Simulation summary

LDA on r2SCAN+rVV10 geometries gives a free-standing ZrO₂ slab (parent phase: tetragonal P42/nmc, orientation: (110), cation layers: 4) (Miller indices refer to a 3.6 × 3.6 × 5.2 Å cell, 2 O per 26 Å² cell on each surface replaced by 2 F each) (remark: not checked against measurements; the film left that phase as it relaxed, and what it became depends on the search; the bare film was held to its symmetry) a total-energy change per oxygen atom of the bare film replaced by 2 F, with uptake of HF and release of H₂O (exothermic if negative) of -3.239 eV.
HSE06 on r2SCAN+rVV10 geometries predicts that a free-standing Hf₀.₅Zr₀.₅O₂ slab (parent phase: tetragonal P42/nmc, orientation: (001), cation layers: 6) (3 H₂O adsorbed on each side of the slab per 26 Å² cell, Hf and Zr on alternating planes, indexed to a 3.6 × 3.6 × 5.2 Å bulk cell) (remark: the same calculation in r2SCAN+rVV10 missed its lab check; the film left that phase as it relaxed, and what it became depends on the search) has an energy of adsorption on the initially bare film, per H₂O (negative when energetically favoured) of -0.935 eV.
one-shot HSE06 on r2SCAN+rVV10 orbitals and geometries gives a substrate-free HfO₂ film with a thickness of 6 cation layers, cut parallel to the (001) plane of the polar Pca21 crystal (c-axis polarization, per 26 Å² cell: 1 extra OH⁻ on the positive side, 1 extra H⁺ on the negative side) (remark: not checked against measurements; rough, as the bare film leaves this phase) a total-energy change per pair of compensating surface charges, relative to the bare film, with H₂O consumed (negative if favored) of -0.331 eV.